Computed values

DFT (r2SCAN) run on CdZnS2 [Cm] finished: rms displacement along one axis at 0 K (Cd) = 0.045 Å, rms displacement along one axis at 0 K (Zn) = 0.049 Å, rms displacement along one axis at 0 K (S) = 0.051 Å
DFT (r2SCAN) run on BeSeO3·H2O [P212121], at 300 K finished: lattice thermal conductivity within one 100 nm grain (b) = 2.5 W/(m K), lattice thermal conductivity within one 100 nm grain (c) = 2.3 W/(m K)
DFT (r2SCAN) run on Hf5Ni2Ir [I4/mcm] finished: field gradient Vzz (Ir) = -2.74 ×10²¹ V/m², field gradient's asymmetry (Ir) = 0.00
DFT (r2SCAN) run on In3Pt2TiSc2 [Amm2, No. 38] finished: field gradient Vzz (Pt) = 19.7 ×10²¹ V/m², field gradient's asymmetry (Pt) = 0.05
r²SCAN + spin-orbit coupling run on SnAg2F6 [P42/mnm, No. 136] (remark: The undoped crystal's own electrons and holes change the coefficient by 10 μV/K or more up to 10¹⁸ per cm³ at 900 K, and the second set's often at heavier doping and lower temperature too. Those values hang on the gap, and on giving electrons and holes the same relaxation time. r2SCAN usually makes a gap too narrow. HSE06 gives these bands a gap of 3.17 eV; The holes are so heavy that they may hop rather than move in bands, which the calculation assumes) finished: undoped carriers of each sign (900 K) = 1.3e+16 per cm³
DFT (r2SCAN) run on Zr2Cr3Ir [Cmcm] finished: quadrupole coupling size (Ir) = 229 MHz, highest NQR line (Ir) = 129 MHz
DD-RSH-CAM run on ZnV2O6 [Pbcn], V on Zn's site finished: transition level above valence band (+2/+1) = 2.20 eV, transition level below conduction band (+2/+1) = 2.00 eV, transition level above valence band (+1/-3) = 2.60 eV, transition level below conduction band (+1/-3) = 1.60 eV
r²SCAN+rVV10 run on Pt(001) in contact with NaTaO3(010) (orthorhombic perovskite structure) (remark: this method failed a lab check: a work of adhesion's change between two substrates) finished: work of separation = 0.84 J/m², work of adhesion (at most twice the metal's surface energy) = 0.84 J/m², contact angle = 130 degrees
r²SCAN+rVV10 run on HgCa2As2 [Cmc21, No. 36] finished: field gradient Vzz (Hg) = 13.9 ×10²¹ V/m², field gradient's asymmetry (Hg) = 0.48, quadrupole coupling size (Hg) = 130 MHz, highest NQR line (Hg) = 67.4 MHz
DFT (r2SCAN) run on CoMo2B2 [P4/mbm, No. 127] finished: states at the Fermi level per eV per atom of its element (Mo 4d) = 0.56, states at the Fermi level per eV per atom of its element (Co 3d) = 0.95, states at the Fermi level per eV per atom of its element (B 2p) = 0.055
r²SCAN+rVV10 run on IrPt2S6 [C2/m, No. 12] finished: field gradient Vzz (Ir) = 17.3 ×10²¹ V/m², field gradient's asymmetry (Ir) = 0.49, quadrupole coupling size (Ir) = 342 MHz, highest NQR line (Ir) = 177 MHz
r²SCAN+rVV10 with HSE06 band edges run on β-KBiS2(10-11)/trigonal HfS2(0001) heterojunction (remark: this method missed its lab check) finished: conduction offset (film less substrate) = 0.88 eV
HSE06 + spin-orbit coupling run on WZnN2 [P63mc, No. 186], holes finished: highest power factor over relaxation time (900 K) = 14 ×10¹⁰ W/(m K² s)
r²SCAN + spin-orbit coupling run on L12 Mn3Sb [Pm-3m, No. 221] finished: magnetic anisotropy constant = -0.21 MJ/m³, magnetic anisotropy energy = -0.028 meV per magnetic atom
r²SCAN with HSE06 band edges run on AlLaO3 [Cmcm, No. 63], point defect Sm_La, site 8e at 0.33 0 0, in the growth that favours it most finished: formation energy with Fermi level in mid gap = 0.47 eV
r²SCAN + spin-orbit coupling run on Ge4As2Te7 [R-3m] (remark: The undoped crystal's own electrons and holes change the coefficient by 10 μV/K or more up to 10¹⁸ per cm³ at 300 K, up to 10¹⁹ at 600 K and up to 10²⁰ at 900 K, and the second set's often at heavier doping and lower temperature too. Those values hang on the gap, and on giving electrons and holes the same relaxation time. r2SCAN can close a real gap) finished: undoped Seebeck coefficient (a, 300 K) = 50 μV/K, undoped Seebeck coefficient (a, 600 K) = 65 μV/K, undoped Seebeck coefficient (a, 900 K) = 44 μV/K, undoped Seebeck coefficient (c, 600 K) = 251 μV/K
r²SCAN + spin-orbit coupling run on Os3MgB4 [Cmcm, No. 63] (remark: The undoped crystal's own electrons and holes change the coefficient by 10 μV/K or more up to 10²¹ per cm³ at 300 K, up to 10²¹ at 600 K and up to 10²¹ at 900 K, and the second set's often at heavier doping and lower temperature too. Those values, of which some even have their sign reversed, hang on the overlap, and on giving electrons and holes the same relaxation time. r2SCAN can close a real gap. HSE06 gives these bands no gap) finished: undoped Seebeck coefficient (c, 300 K) = 2 μV/K
r²SCAN with HSE06 band edges run on CaTiSiO5 [C2/c], Ti on Si's site, in the growth that favours it most finished: formation energy with Fermi level at valence band top (charge 0) = 0.43 eV
r²SCAN+rVV10 with HSE06 band edges run on tetragonal Bi2O2Se(103)/orthorhombic Sb2Se3(101) heterojunction (remark: this method missed its lab check) finished: conduction offset (film less substrate) = -0.56 eV
DD-RSH-CAM run on SnTiO3 [I4/m, No. 87], point defect V_O, site 8h at 0.05 0.76 0 (remark: further charges may be stable; By its imaginary polar vibration the perfect crystal would distort at 0 K, and these numbers are for the undistorted form) finished: transition level above valence band (+2/+1) = 1.57 eV, transition level below conduction band (+2/+1) = 1.19 eV, transition level below conduction band (+1/0) = 0.14 eV
DFT (r2SCAN) run on GaMg6O8 [Fm-3m, No. 225] finished: spin wave stiffness = 811 meV Å², exchange stiffness = 2.2 pJ/m
r²SCAN + spin-orbit coupling run on Ga2HgSe2 [R-3m, No. 166] finished: undoped Seebeck coefficient (a, 600 K) = -1050 μV/K, undoped Seebeck coefficient (c, 600 K) = 478 μV/K
DFT (r2SCAN) run on ordered Sc0.5Al0.5N [Pmc21, No. 26] finished: refractive indices for light polarised (along a) = 2.320, refractive indices for light polarised (along b) = 2.283, refractive indices for light polarised (along c) = 2.363
DFT (r2SCAN) run on ZnAuPt2Sc4 [R-3m, No. 166] finished: field gradient Vzz (Pt) = 2.52 ×10²¹ V/m², field gradient's asymmetry (Pt) = 0.00, field gradient Vzz (Au) = 1.41 ×10²¹ V/m², field gradient's asymmetry (Au) = 0.00, quadrupole coupling size (Au) = 18.7 MHz, highest NQR line (Au) = 9.36 MHz
r²SCAN with HSE06 band edges run on SnTiCa2Si2O10 [P-1, No. 2], point defect V_Si, in the growth that favours it most (remark: further charges may be stable) finished: formation energy with Fermi level at valence band top (charge +4) = 0.32 eV
DFT (r2SCAN) run on Cu4Pt2La3 [C2/m, No. 12] finished: field gradient Vzz (Pt) = 24.3 ×10²¹ V/m², field gradient's asymmetry (Pt) = 0.66
r²SCAN + spin-orbit coupling run on VNi2AgSe4 [P-42m, No. 111] finished: magnetic anisotropy constant = -0.30 MJ/m³, magnetic anisotropy energy = -0.17 meV per magnetic atom
r²SCAN+rVV10 with HSE06 band edges run on SrSbS2F [P-1], S on F's site, site 2i at 0.0 0.25 1.0, in the growth that favours it most (remark: further charges may be stable) finished: formation energy with Fermi level at valence band top (charge +2) = 0.92 eV
r²SCAN with HSE06 band edges run on β-NbON, point defect C_N, in equilibrium with the phases into which the crystal would decompose (remark: further charges may be stable) finished: formation energy with Fermi level at valence band top (charge +2) = 0.19 eV
r²SCAN+rVV10 run on tetragonal BaTiO3(110)/tetragonal Ga2AsP(100) [zincblende (110)] junction finished: interface dipole = -1.65 eV
r²SCAN+rVV10 run on Ti3VTe8 [R-3m] finished: field gradient Vzz (Ti) = -3.16 ×10²¹ V/m², field gradient's asymmetry (Ti) = 0.23, quadrupole coupling size (Ti) = 18.9 MHz, highest NQR line (Ti) = 4.02 MHz, field gradient Vzz (V) = -4.84 ×10²¹ V/m², field gradient's asymmetry (V) = 0.68
r²SCAN with HSE06 band edges run on GaSr2GeN [P21/m, No. 11], point defect Gd_Sr, site 2e at 0.2 0.25 0.97 (remark: further charges may be stable; 4f levels left out) finished: transition level above valence band (+1/0) = 0.47 eV, transition level below conduction band (+1/0) = 0.02 eV